First-principles data

Calculations on a (010)-oriented Sr2Ir(OH)8 surface (#14) (H-terminated, with O beneath, from the bulk band edges) with r2SCAN meta-GGA yield a conduction band minimum below the vacuum level of 3.53 eV.
Calculations on a (110)-oriented CuMg2AlSe4 surface (#121) (CuAlSe2-terminated, with Mg2Se2 beneath, from the bulk band edges) with r2SCAN meta-GGA yield a conduction band minimum below the vacuum level of 3.71 eV.
With HSE06 hybrid DFT, we obtain for a (20-1)-oriented Ca2NiRuO6 surface (#12) (terminated by a half layer of O, with a half layer of Ru, a half layer of O and Ca beneath, from the bulk band edges) a conduction band minimum below the vacuum level of 5.66 eV.
With r²SCAN+rVV10, we obtain for a (10-10)-oriented HgCdTe2 surface (#156) (CdTe-terminated, with HgTe beneath, from the bulk band edges) a conduction band minimum below the vacuum level of 4.96 eV.
With HSE06 hybrid DFT, we obtain for a (112)-oriented MgCdS2 surface (#115) (MgCdS2-terminated, with MgCdS2 beneath, from the bulk band edges) a conduction band minimum below the vacuum level of 3.77 eV.
With HSE06 hybrid DFT, we obtain for a (111)-oriented La2ZnO4 surface (#12) (Zn-terminated, with O beneath, from the bulk band edges) a conduction band minimum below the vacuum level of 1.24 eV.
With HSE06 hybrid DFT, we obtain for the (210) surface of rock-salt MgSe (Fm-3m) (ending in half a plane of MgSe over MgSe, from the bulk band edges) a conduction band minimum below the vacuum level of 3.08 eV.
Calculations on the (101) surface of AgCrHfS4 (Imma) (ending in half a plane of Cr over Ag, from the bulk band edges) with r2SCAN meta-GGA yield a conduction band minimum below the vacuum level of 3.94 eV.